First-principles data

CaWN$_3$ (space group P1)
functional: r²SCAN
high-frequency dielectric constant ε$_∞$ (r2SCAN): 7.71

Bi$_4$BrCl$_3$ (space group Cm)
functional: r2SCAN+D4
ν$_{NQR}$ of the highest-frequency ²⁰⁹Bi line: 286.5 MHz